Simulation summary

crystal, space group, system, method, remark, result
bare TiN(100), -, "F atom (bonded to C; one of 4 alike) of intact adsorbed hexafluorobutadiene, coverage 0.86 per nm²", r²SCAN on r²SCAN+rVV10 geometries, "partly dissociated, with a bond stretched by over 18%; at best metastable, as a reacted form is lower", "Bader charge of F (ground state) -0.68 e; Bader charge of F (with the core hole, counting its charge) 0.02 e; adsorbate's gain of Bader electrons with the core hole (which overstates the charge transfer) 0.56; range of the initial-state F 1s shifts over the like atoms (highest less lowest) 0.12 eV"
Ti (titanium), P63/mmc, "vacancy-trapped fluorine, F coordinated by 5 Ti", r²SCAN, -, Bader charge of F -0.89 e; Bader volume of F 10.0 Å³
amorphous Al2O3 with 7.2 OH per nm², -, "F atom (bonded to C; one of 2 alike) of intact adsorbed CF2, coverage 0.90 per nm²", r²SCAN on r²SCAN+rVV10 geometries, "one small patch, and a learned potential made the glass; the surface is metastable, as it has a lower form; at best metastable, as a reacted form is lower; a bond of the surface opens", "Bader charge of F (ground state) -0.68 e; Bader charge of F (with the core hole, counting its charge) 0.05 e; adsorbate's gain of Bader electrons with the core hole (which overstates the charge transfer) 0.24; range of the initial-state F 1s shifts over the like atoms (highest less lowest) 0.26 eV"
surface-hydroxylated m-HfO2(-111) (2.3 OH_t and 2.3 OH_br per nm²), -, "F atom (bonded to Hf of the surface; accepting an H bond from O) of reacted NF3 (split into FN (on O) and 2 × F (on Hf)), at a coverage of 0.76/nm²", r²SCAN on r²SCAN+rVV10 geometries, other products may be lower, "Bader charge of F (ground state) -0.74 e; Bader charge of F (with the core hole, counting its charge) 0.01 e; adsorbate's gain of Bader electrons with the core hole (which overstates the charge transfer) 0.21"
bare (110)-oriented molybdenum surface, -, "F atom (bonded to 2 Mo of the surface) of the adsorbed product of the step WF5* → WF4* + F* (earlier: WF6 dissociates at its bond to F), at a coverage of 0.89/nm²", r²SCAN on r²SCAN+rVV10 geometries, the product may have lower forms, "Bader charge of F (ground state) -0.73 e; Bader charge of F (with the core hole, counting its charge) -0.07 e; adsorbate's gain of Bader electrons with the core hole (which overstates the charge transfer) 0.38"
hydroxylated wz-ZnO(0001) (5.6 μ-OH nm⁻²), -, "F atom (in F5W; bonded to W; one of 4 alike) of the adsorbed product of the step O-H* + WF6 → O-WF5* + HF, at a coverage of 0.92/nm²", r²SCAN on r²SCAN+rVV10 geometries, "the slab has an unscreened polarization field; the product may have lower forms; less sure, as electrons probably drifted into a level that the hole pulls down", "Bader charge of F (with the core hole, counting its charge) 0.04 e; adsorbate's gain of Bader electrons with the core hole (which overstates the charge transfer) 0.32"
Si(100)-(2×1):H with H–Si–Si–H dimers, -, "F atom (in F2S; bonded to S; one of 2 alike) of reacted SF4 (split into F2S (on Si) and 2 × F (on Si)), at a coverage of 0.85/nm²", r²SCAN on r²SCAN+rVV10 geometries, other products may be lower, "Bader charge of F (ground state) -0.75 e; Bader charge of F (with the core hole, counting its charge) -0.08 e; adsorbate's gain of Bader electrons with the core hole (which overstates the charge transfer) 0.33"
bare NiAl(110), -, "F atom (bonded to Al of the surface) of reacted hexafluorobutadiene (split into 2 × F (on Al) and C4F4 (on Al and Ni)), coverage 1.08 per nm²", r²SCAN on r²SCAN+rVV10 geometries, other products may be lower, "Bader charge of F (ground state) -0.86 e; Bader charge of F (with the core hole, counting its charge) -0.07 e; adsorbate's gain of Bader electrons with the core hole (which overstates the charge transfer) 0.31"
gaseous hexafluoroacetylacetone (enol) (Hhfac), -, "F atom (bonded to C; F-C 1.34 Å; one of 3 alike), isolated molecule", r²SCAN on r²SCAN+rVV10 geometries, -, "Bader charge of F (ground state) -0.65 e; Bader charge of F (with the core hole, counting its charge) 0.08 e; range of the initial-state F 1s shifts over the like atoms (highest less lowest) 0.12 eV"
bare RuAl(110) surface, -, "F atom (bonded to Ta; F-Ta 1.87 Å) of intact adsorbed TaF5, at a coverage of 1.00/nm²", r²SCAN on r²SCAN+rVV10 geometries, -, "Bader charge of F (ground state) -0.66 e; Bader charge of F (with the core hole, counting its charge) 0.01 e; adsorbate's gain of Bader electrons with the core hole (which overstates the charge transfer) 0.62"
CaF2 (calcium fluoride), Fm-3m, "complex of a H interstitial defect and a H interstitial defect, charge 0, atom: F with 4 Ca at 2.33 to 2.39 Å, 2.0 Å from the defect", r²SCAN, -, Bader charge of F (ground state) -0.84 e; change in the Bader charge of F (from the perfect crystal) 0.01 e
quartz (silicon dioxide), P3221, "complex of F replacing O and a Si-site vacancy, charge -1, atom: F with 1 Si at 1.58 Å, part of the defect", r²SCAN, -, Bader charge of F (ground state) -0.84 e
clean anatase TiO2(101), -, "F atom (in F5Mo; bonded to Mo; F-Mo 1.81 Å; one of 2 alike) of reacted MoF6 (split into F5Mo (on O and Ti) and F (on Ti)), at a coverage of 0.86/nm²", r²SCAN on r²SCAN+rVV10 geometries, "other products may be lower; less sure, as electrons probably drifted into a level that the hole pulls down", "Bader charge of F (with the core hole, counting its charge) 0.07 e; adsorbate's gain of Bader electrons with the core hole (which overstates the charge transfer) 0.34"
zinc-blende GaAs, F-43m, "F on As's site, charge +2, atom: F with 2 Ga at 2.06 to 2.07 Å, part of the defect", r²SCAN, -, Bader charge of F (ground state) -0.76 e
added fluorine atom in amorphous TaN, -, "one structural model, energetically preferred site, distances to Ta: 2.11, 2.12, 2.49 Å", r²SCAN, a learned potential made the glass, Bader charge of F -0.80 e; rough partial volume of F 9.4 Å³; largest displacement of a host atom (one of N) 1.25 Å
AlN(0001) with 75% NH2 and 25% NH3 on the top-layer Al sites, -, "F atom (bonded to B; accepting 2 H bonds from N; one of 3 alike) of intact adsorbed BF3, at a coverage of 1.00/nm²", r²SCAN on r²SCAN+rVV10 geometries, the slab has an unscreened polarization field, "Bader charge of F (ground state) -0.85 e; Bader charge of F (with the core hole, counting its charge) -0.02 e; adsorbate's gain of Bader electrons with the core hole (which overstates the charge transfer) 0.14; range of the initial-state F 1s shifts over the like atoms (highest less lowest) 0.39 eV"